Calculated properties

Formula; Space group; System; Theory; Lattice parameter a [angstrom]; Unit cell dimension c [angstrom]; Mean distance between the dopant and its 12 nearest neighbours [angstrom]; ΔV/V (per-atom volumes) [%]
NiAg; R-3m; Pt substituting for Ag, 1 in 16; PBE; 2.746; 13.14; 2.695; -0.117